Simulation summary

The reaction C3H9Si* + H2O → C3H10OSi + H* at a full inhibitor layer of chlorotrimethylsilane (bound by SiMe3Cl → SiC3H9* + Cl*; 2.0 per nm²) on clean tungsten (110) surface (1.48 nm² cell, gas at 10 Pa) was studied in transition-state theory on rev-vdW-DF2//r2SCAN+rVV10 (remark: r2SCAN+rVV10 missed its lab check on layers' densities and losses; a higher saddle may lie on the way; with estimated vibrations), where its log10 of the reverse rate constant in s⁻¹ (250 °C) equals 0.1 and its log10 of the reaction probability per collision (250 °C) equals -4.3.